crystal & symmetry & case & functional & remark & result \\
\hline
loss of I⁻ from SiBrI on gas-phase electron attachment to leave neutral SiBr & - & - & B2GP-PLYP-D3(BJ)//ωB97X-D3(BJ) & not checked against measurements & thermochemical threshold at 0 K -0.02 eV \\
gas-phase reaction ZnH(OiPr) → Zn + iPrOH & - & - & CCSD(T)//PBE0-D3(BJ) & not checked against measurements & one-step enthalpy of the transition state relative to the reactants at 298 K 258.0 kJ mol⁻¹ \\
a-SiO2 surface terminated by 4.1 Si-CH3 nm⁻² & - & RuO4 adsorbed, 1.45 nm² cell & transition-state theory on ωB97M-V//r2SCAN+rVV10 & not checked against measurements; a lower, reacted state exists; one patch of a glass that a learned potential made; the slab may have a lower form & Arrhenius E_des for intact molecular desorption at 250 °C 0.43 eV; log10(k_des/s⁻¹) for molecular desorption at 150 °C 10.1; log10(k_des/s⁻¹) for molecular desorption at 250 °C 11.1; log10(k_des/s⁻¹) for molecular desorption at 350 °C 11.7; log10(k_des/s⁻¹) for molecular desorption at 450 °C 12.2 \\
CN adsorbed on Co/Si-terminated CoSi2(110) & - & 1.21 nm² cell & RPBE//rev-vdW-DF2 & not checked against measurements & adlayer formation energy per adsorbate at 10.7 nm⁻², from CH4(g), NH3(g) and H2(g) 3.47 eV; adlayer formation energy per adsorbate at 11.5 nm⁻², from CH4(g), NH3(g) and H2(g) 3.61 eV; adlayer formation energy per adsorbate at 13.2 nm⁻², from CH4(g), NH3(g) and H2(g) 3.86 eV \\
AuCu & P4/mmm, No. 123 & γ-line for a rigid shift of 1/6[11-2] on the (111) plane & LDA on r2SCAN geometries & not checked against measurements; the energy rises all the way to the end & γ_usf with in-plane atomic positions held fixed and relaxation along the plane normal 237 mJ/m² \\
homogeneous gas-phase silylation step Hf(CH3O)4 + Si2H6 → Hf(CH3O)3(SiH3) + SiH3OCH3 & - & - & CCSD(T)//ωB97X-D3(BJ) & not checked against measurements & ΔH of reaction at 298 K 68.3 kJ mol⁻¹ \\
Ti-doped m-HfO2 (P21/c), 18.8 cat% Ti & - & stress-free, one quasi-random Hf26Ti6O64 cell & GGA-PBEsol & not checked against measurements & shortest axis of the pseudocubic unit cell 5.044 angstrom; intermediate axis length of the pseudocubic unit cell 5.124 angstrom; largest of the three pseudocubic cell lengths 5.241 angstrom \\
5-layer stack of BN in Ab Bc Ab Bc Cb stacking & - & sites lettered from the bottom, anions in capitals & optB86b-vdW & not checked against measurements & ⟨φ⟩_2 − ⟨φ⟩_1 (layer averages of the electrostatic potential at the atoms, numbered from the lowest layer) 157.0 mV; ⟨φ⟩_3 − ⟨φ⟩_2 (layer averages of the electrostatic potential at the atoms, numbered from the lowest layer) -133.2 mV; ⟨φ⟩_4 − ⟨φ⟩_3 (layer averages of the electrostatic potential at the atoms, numbered from the lowest layer) 137.3 mV; ⟨φ⟩_5 − ⟨φ⟩_4 (layer averages of the electrostatic potential at the atoms, numbered from the lowest layer) -19.2 mV \\
Sn13Ni4Ca7 & P4/m, No. 83 & r2SCAN structure & r2SCAN + Boltzmann transport with a constant mean free path & this method missed its lab check; so anisotropic that a polycrystal's value can lie far from the mean & apparent carrier concentration from the magnitude of the mean Hall coefficient at 295 K 0.507 ×10²² cm⁻³; Hall mobility μ_H at 295 K per nanometer of mean free path 4.31 cm2/V·s \\
diamond cubic Si & Fd-3m, No. 227 & C–Sn defect pair (C_i–Sn_Si), charge +1, spin 1/2, about Cs symmetry, nucleus: Si with 1 C at 1.82 Å and 3 Si at 2.34 to 2.40 Å, 1.82 Å from the atom with the most spin & DD-PBE0 on HSE06 geometries & sensitive to the k-mesh & ∫(ρ↑ − ρ↓) dV over the atom's Voronoi cell 0.022 electrons \\
a-InGaZnO (In:Ga:Zn = 4:2:3) & - & Ga atom (bonded to 4 O; 3.94 Å from the defect) at an O vacancy holding one H (charge +1; as H on metal; the missing O was bonded to 2 In and 2 Zn; nearest metals In at 2.0 Å, Zn at 2.2 Å, In at 2.3 Å, Zn at 2.6 Å and In at 3.4 Å) & r²SCAN & not checked against measurements; a learned potential made the glass; without the cell's charged background, about 0.2 eV higher per unit of positive charge; with the core hole its sign may differ & Ga 1s binding energy shift in the initial-state approximation, relative to the Ga mean in the pristine film -0.12 eV; Ga 1s binding energy shift in the initial-state approximation, relative to the same atom without the defect -0.02 eV \\
pristine TiN (100) facet & - & intact adsorbed 1,3-dimethylimidazol-2-ylidene, coverage 0.86 per nm² & r2SCAN on r2SCAN+rVV10 geometries & - & work function with the adsorbate present 1.63 eV \\
the gas-phase reaction NbCl5 + HF → NbFCl4 + HCl & - & - & ωB97M(2)//PBE0-D3(BJ) & not checked against measurements & enthalpy change of the reaction at 298 K -27.1 kJ mol⁻¹ \\
wurtzite AlN & - & vacancy–C defect pair (V_N–C_N), charge +3, spin 1/2, about Cs symmetry, nucleus: Al with 3 N at 1.88 to 1.89 Å and 1 C at 1.93 Å, 1.93 Å from the atom with the most spin & HSE06 & the isotropic part lacks core polarization & ²⁷Al isotropic hyperfine coupling constant -25.5 MHz; axial hyperfine coupling constant b of ²⁷Al with A∥ = a + 2b -0.23 MHz \\
a-InZnO (In:Zn = 1:1) & - & O atom (bonded to 2 In and 2 Zn; 3.94 Å from the defect) at interstitial H (charge -1; as H on metal; nearest metals In at 1.8 Å, Zn at 2.3 Å, Zn at 2.6 Å, Zn at 2.7 Å and In at 3.2 Å) & HSE06 on r2SCAN geometries & such values missed their lab check; a learned potential made the glass; usually not the lowest form at this charge & nuclear quadrupole coupling constant C_Q of ¹⁷O -1.34 MHz \\
β-Ga2O3 & C2/m, No. 12 & N–F defect pair (N_O–F_O), charge 0, on the O site with 3 Ga at 1.84 to 1.94 Å and the O site with 4 Ga at 1.87 to 2.07 Å, atom: N with 4 Ga at 1.88 to 1.97 Å, part of the defect & PBEsol ΔSCF on r2SCAN geometries & such values missed their lab check & N 1s core-level shift with respect to N_O in the -1 charge state 0.72 eV \\
single Cu adatom on 1 ML pseudomorphic Ni/Ru(0001) & - & - & transition-state theory on r2SCAN+rVV10 with PBEsol's prefactor & not checked against measurements; the added element's arrangement is assumed & jump rate per path along the easiest diffusion direction at 25 °C 8.5e+10 s⁻¹ \\
m-ZrO2(-111) hydroxylated with 4.5 bridging OH nm⁻² & - & reaction O-[C5H13O2Si]* + MoO2Cl2 → O-MoO2Cl* + [C5H13O2Si]Cl* at a full inhibitor layer of trimethoxy(propyl)silane (bound by Si(nPr)(OMe)3 + H* → SiC5H13O2* + CH4O; 2.3 per nm²), less one molecule per cell,, 1.33 nm² cell, gas at 10 Pa & transition-state theory on ωB97M-V//r2SCAN+rVV10 & not checked against measurements; the product can fall back, so it assumes a further step that takes 1 s; with estimated vibrations & log10 of the net rate per site in s⁻¹ at 250 °C, ignoring competing reactions -10.7; log10 of the net rate per site in s⁻¹ at 400 °C, ignoring competing reactions -8.3; log10 of the net rate per site in s⁻¹ at 550 °C, ignoring competing reactions -6.8 \\
CH3NCH2 on the Ni/Si-terminated (111) surface of NiSi & - & - & r2SCAN+rVV10//rev-vdW-DF2 & the same calculation in rev-vdW-DF2 missed its lab check on binding energies & adsorption free energy in the harmonic approximation at 200 °C and 10 Pa -1.33 eV; adsorption free energy in the harmonic approximation at 300 °C and 10 Pa -1.05 eV; adsorption free energy in the harmonic approximation at 400 °C and 10 Pa -0.77 eV \\
a-InGaZnO (In:Ga:Zn = 4:1:1) & - & In atom (bonded to 5 O; 3.90 Å from the defect) at interstitial H (charge -1; as a hydroxyl; nearest metals In at 2.3 Å, Zn at 2.4 Å, In at 2.6 Å, In at 2.7 Å and In at 3.4 Å) & r²SCAN & such values missed their lab check, which had only other elements; a learned potential made the glass; it may ionize in a larger cell; metals trap two of the electrons, and in HSE06 such forms are almost never as stable as charge +1; includes a lasting rearrangement of the glass & indium-115 quadrupolar coupling C_Q -208 MHz; electric field gradient asymmetry parameter 0.76 \\
Al & Fm-3m, No. 225 & under a constant hydrostatic pressure of 4 GPa, in tension along [111], other stresses relaxed, stress and strain counted from the hydrostatic state & r²SCAN & - & true tensile stress at 1% strain 1.46 GPa; true tensile stress at 2.5% strain 3.46 GPa; true tensile stress at 5% strain 6.37 GPa; true tensile stress at 7.5% strain 8.89 GPa; true tensile stress at 10% strain 11.0 GPa; true tensile stress at 12.5% strain 12.7 GPa \\
gaseous Si(vinyl)F3 & - & name: trifluoro(vinyl)silane & binary-encounter-Bethe (BEB) theory on Hartree-Fock orbitals with an ωB97M-V threshold & not checked against measurements & peak value of the total electron ionisation cross-section Q_ion 8.94 Å²; incident electron energy at maximum ionization cross section 98 eV \\
YAG (Al5Y3O12) & Ia-3d, No. 230 & Ga substituting for Y (Ga_Y), in the growth that favours it most, with chemical potentials relative to the elements of -3.63 eV for Ga and -8.43 eV for Y & r2SCAN with HSE06 band edges + a polaron self-interaction correction & not checked against measurements & defect formation energy ΔH_D,q (q = +1, E_F = E_V) 0.34 eV \\
wurtzite AlN with Ca on 8.33% of the cation sites and Ti on 8.33% of the cation sites & - & (0001) film at -1% biaxial strain, one quasi-random Al40Ca4Ti4N48 cell & r2SCAN+rVV10 & not checked against measurements & c-axis longitudinal acoustic velocity with piezoelectric stiffening 10.13 km/s \\